First-principles data

Crystal  System  Method  Wiberg index of the scissile Zr–N bond to the leaving group  Charge of the central Zr in Knizia's intrinsic atomic orbital scheme [e]  net atomic charge of the leaving N from IAO population analysis [e]  E_HOMO [eV]  Lowest unoccupied molecular orbital (LUMO) energy (state may be diffuse) [eV]
Zr(OH)₃–NHZr(OH)₃ molecule in water  unreacted, with the bond to be attacked shown as a dash  ωB97M-V/SMD//B3LYP-D4  0.47  1.72  -0.98  -10.320  0.493